Within r2SCAN molecular dynamics, the recoil ejection of NH3 from the surface of aminated monoclinic HfO2(001), with 3.8 bridging NH2 and 3.8 bridging OH per nm², then modified (added HF: 5.7 per nm²) (0.6074 eV recoil of NH3 as a whole along the outward surface normal, no covalent bonds to the surface, N 0.73 Å below the highest atom, 1.06 nm² cell, 0 K, single trajectory) is found to have a magnetic moment within the NH3's atomic spheres (at 20.8 fs) of 0.00 μB, a magnetic moment within the NH3's atomic spheres (at 44.8 fs) of 0.00 μB, a magnetic moment within the NH3's atomic spheres (at 74.8 fs) of 0.00 μB and a magnetic moment within the NH3's atomic spheres (at 113.8 fs) of 0.00 μB.